transition-state theory on r2SCAN+rVV10 predicts that MoO2Cl2 adsorbed on a full inhibitor layer of (dimethylamino)trimethylsilane (bound by SiMe3(NMe2) + H* → SiC3H9* + C2H7N; 3.4 per nm²), less one molecule per cell, on non-crystalline TiO2 with 4.1 surface OH groups per square nanometer (1.46 nm² cell) (remark: not checked against measurements; one patch of a glass that a learned potential made; with estimated vibrations) has a Arrhenius activation energy of molecular desorption (400 °C) of 0.84 eV, a log10 of the prefactor of molecular desorption in s⁻¹ (400 °C) of 18.6, a log10 of the rate constant of molecular desorption in s⁻¹ (250 °C) of 10.6 and a log10 of the rate constant of molecular desorption in s⁻¹ (400 °C) of 12.4. transition-state theory on rev-vdW-DF2//r2SCAN+rVV10 gives (cyclopentadienyl)tris(dimethylamido)hafnium adsorbed on a full inhibitor layer of butylphosphonic acid (bound by BuPO3H2 + OH* → PC4H10O3* + H2O; 3.4 per nm²), less one molecule per cell, on non-crystalline SiO2 with 4.1 surface OH groups per square nanometer (1.45 nm² cell) (remark: not checked against measurements; one patch of a glass that a learned potential made; the slab has a lower form; with estimated vibrations) a Arrhenius activation energy of molecular desorption (250 °C) of 0.83 eV, a log10 of the rate constant of molecular desorption in s⁻¹ (150 °C) of 9.2, a log10 of the rate constant of molecular desorption in s⁻¹ (250 °C) of 11.1 and a log10 of the rate constant of molecular desorption in s⁻¹ (350 °C) of 12.4. transition-state theory on r2SCAN+rVV10 predicts that tetrakis(tert-butoxo)hafnium adsorbed on a full inhibitor layer of trimethoxy(propyl)silane (bound by Si(nPr)(OMe)3 + H* → SiC5H13O2* + CH4O; 2.5 per nm²), less one molecule per cell, on non-crystalline HfO2 with 6.7 surface OH groups per square nanometer (1.19 nm² cell) (remark: not checked against measurements; crowded by its periodic images; one patch of a glass that a learned potential made; with estimated vibrations) has a Arrhenius activation energy of molecular desorption (250 °C) of 1.04 eV, a log10 of the prefactor of molecular desorption in s⁻¹ (250 °C) of 20.8, a log10 of the rate constant of molecular desorption in s⁻¹ (150 °C) of 8.5, a log10 of the rate constant of molecular desorption in s⁻¹ (250 °C) of 10.8 and a log10 of the rate constant of molecular desorption in s⁻¹ (350 °C) of 12.4. transition-state theory on HSE06-D3(BJ)//r2SCAN+rVV10 gives HfCl4 adsorbed on a full inhibitor layer of methanesulfonic acid (bound by MeSO3H + NH2* → CH3SO3* + NH3; 3.4 per nm²), less one molecule per cell, on amorphous Si3N4 surface with 4.3 NH2 nm⁻² and 4.3 NH nm⁻² (1.16 nm² cell) (remark: not checked against measurements; a better pose may have been missed; one patch of a glass that a learned potential made; the slab has a lower form; with estimated vibrations) a Arrhenius activation energy of molecular desorption (250 °C) of 1.39 eV, a log10 of the rate constant of molecular desorption in s⁻¹ (150 °C) of 1.6, a log10 of the rate constant of molecular desorption in s⁻¹ (250 °C) of 4.8 and a log10 of the rate constant of molecular desorption in s⁻¹ (350 °C) of 7.0. transition-state theory on rev-vdW-DF2//r2SCAN+rVV10 gives Mo(CO)6 adsorbed on a full inhibitor layer of butyltrihydroxysilane (bound by Si(nBu)(OH)3 + OH* → SiC4H11O3* + H2O; 3.6 per nm²), less one molecule per cell, on non-crystalline Al2O3 with 7.2 surface OH groups per square nanometer (1.11 nm² cell) (remark: not checked against measurements; one patch of a glass that a learned potential made; the reference layer relaxed to a lower form; the slab has a lower form; with estimated vibrations) a Arrhenius activation energy of molecular desorption (250 °C) of 0.47 eV, a log10 of the rate constant of molecular desorption in s⁻¹ (150 °C) of 10.8, a log10 of the rate constant of molecular desorption in s⁻¹ (250 °C) of 11.9 and a log10 of the rate constant of molecular desorption in s⁻¹ (350 °C) of 12.6. transition-state theory on r2SCAN+rVV10 predicts that tricarbonyl(trimethylenemethane)ruthenium adsorbed on a full inhibitor layer of acetic acid (bound by AcOH + OH* → C2H3O2* + H2O; 3.9 per nm²), less one molecule per cell, on amorphous Ta2O5 with 4.7 OH per nm² (1.27 nm² cell) (remark: not checked against measurements; one patch of a glass that a learned potential made; the slab has a lower form; with estimated vibrations) has a Arrhenius activation energy of molecular desorption (250 °C) of 1.04 eV, a log10 of the prefactor of molecular desorption in s⁻¹ (250 °C) of 17.6, a log10 of the rate constant of molecular desorption in s⁻¹ (150 °C) of 5.1, a log10 of the rate constant of molecular desorption in s⁻¹ (250 °C) of 7.5 and a log10 of the rate constant of molecular desorption in s⁻¹ (350 °C) of 9.1. transition-state theory on r2SCAN+rVV10 gives HfCl4 adsorbed on a full inhibitor layer of methanethiol (bound by MeSH → CH3S* + ½ H2; 6.3 per nm²) on Ru (0001), bare (1.57 nm² cell) (remark: not checked against measurements; the inhibitors move aside, over an unknown barrier; with estimated vibrations) a Arrhenius activation energy of molecular desorption (250 °C) of 1.17 eV, a log10 of the prefactor of molecular desorption in s⁻¹ (250 °C) of 17.6, a log10 of the rate constant of molecular desorption in s⁻¹ (150 °C) of 3.6, a log10 of the rate constant of molecular desorption in s⁻¹ (250 °C) of 6.3 and a log10 of the rate constant of molecular desorption in s⁻¹ (350 °C) of 8.1. transition-state theory on rev-vdW-DF2//r2SCAN+rVV10 predicts that bis(ethylcyclopentadienyl)ruthenium adsorbed on a full inhibitor layer of (dimethylamino)trimethylsilane (bound by SiMe3(NMe2) + H* → SiC3H9* + C2H7N; 2.5 per nm²), less one molecule per cell, on disordered RuO2 layer on Ru(0001), with 3.8 OH per nm² (a model of ruthenium's native oxide) (1.57 nm² cell) (remark: not checked against measurements; its electronic state is in doubt; one patch of a glass that a learned potential made; with estimated vibrations) has a Arrhenius activation energy of molecular desorption (250 °C) of 0.65 eV, a log10 of the rate constant of molecular desorption in s⁻¹ (150 °C) of 10.5, a log10 of the rate constant of molecular desorption in s⁻¹ (250 °C) of 12.0 and a log10 of the rate constant of molecular desorption in s⁻¹ (350 °C) of 13.0. transition-state theory on r2SCAN+rVV10 gives bis(ethylcyclopentadienyl)ruthenium adsorbed on a full inhibitor layer of ethanol (bound by EtOH → C2H5O* + ½ H2; 6.7 per nm²) on W (110), bare (1.48 nm² cell) (remark: not checked against measurements; with estimated vibrations) a Arrhenius activation energy of molecular desorption (250 °C) of 0.54 eV, a log10 of the prefactor of molecular desorption in s⁻¹ (250 °C) of 18.2, a log10 of the rate constant of molecular desorption in s⁻¹ (150 °C) of 11.8 and a log10 of the rate constant of molecular desorption in s⁻¹ (250 °C) of 13.0. transition-state theory on optB88-vdW//r2SCAN+rVV10 gives H2 adsorbed on O-terminated TiN(111) with 1 ML O on the sites of the next N layer and H on 1/3 of the O atoms (0.93 nm² cell) (remark: not checked against measurements) a Arrhenius activation energy of molecular desorption (250 °C) of 0.01 eV, a log10 of the rate constant of molecular desorption in s⁻¹ (150 °C) of 12.6, a log10 of the rate constant of molecular desorption in s⁻¹ (250 °C) of 12.6, a log10 of the rate constant of molecular desorption in s⁻¹ (350 °C) of 12.6 and a log10 of the rate constant of molecular desorption in s⁻¹ (450 °C) of 12.6. transition-state theory on rev-vdW-DF2//r2SCAN+rVV10 predicts that bis(cyclopentadienyl)ruthenium adsorbed on a full inhibitor layer of pyridine (bound by pyridine → C5H4N* + ½ H2; 4.7 per nm²), less one molecule per cell, on Cu (111), bare (1.48 nm² cell) (remark: not checked against measurements; with estimated vibrations) has a Arrhenius activation energy of molecular desorption (250 °C) of 0.41 eV, a log10 of the rate constant of molecular desorption in s⁻¹ (150 °C) of 11.3, a log10 of the rate constant of molecular desorption in s⁻¹ (250 °C) of 12.3 and a log10 of the rate constant of molecular desorption in s⁻¹ (350 °C) of 12.9.